First-principles data

- Bi segregant at the Al-terminated Mo(110)/α-Al2O3(0001) coincidence interface, substituting on the most compressed Mo site, one solute atom per 0.77 nm², matched at 11:4 surface cells, rotated by 7.1°, Al2O3 strained by 2.4% and -3.9%: r2SCAN (remark: not checked against measurements; an idealized interface, with no sites tried inside the Al2O3; the cell's two interfaces act on each other across the thin layer) E_seg vs. substitutional solute in bulk Mo (E_seg < 0: segregation favored) 1.06 eV
- In at the coincidence interface of Mo(110) with O-terminated α-quartz SiO2(0001), substituting on the most open Mo site, one solute atom per 1.19 nm², matched at 17:6 surface cells, rotated by 4.7°, SiO2 strained by -0.9% and -4.3%: r2SCAN (remark: not checked against measurements; an idealized interface, with no sites tried inside the SiO2; the partner has distorted) E_seg vs. substitutional solute in bulk Mo (E_seg < 0: segregation favored) -0.41 eV
- Y at the coincidence-site interface joining Mo(110) to TiN(001), substituting on the most compressed Mo site, one solute atom per 0.84 nm², matched at 12:10 surface cells, rotated by 26.2°, TiN strained by -1.9% and -4.1%: r2SCAN (remark: not checked against measurements; an idealized interface, with no sites tried inside the TiN) E_seg vs. substitutional solute in bulk Mo (E_seg < 0: segregation favored) 0.13 eV
- Li segregant at the Σ3 (111)[1-10] STGB in bcc Mo, substituting on the most compressed Mo site, one solute atom per 0.69 nm²: r2SCAN (remark: this method missed its lab check) E_seg vs. substitutional solute in bulk Mo (E_seg < 0: segregation favored) -0.47 eV